rhodium (100) surface with adsorbed CO, 1.16 nm² of surface per periodic cell | rev-vdW-DF2 (remark: a forced packing, past saturation; lies above a mixture of thinner and denser layers in rev-vdW-DF2) | integral adsorption energy per adsorbate at 14.6 nm⁻² (negative if bound) -1.57 eV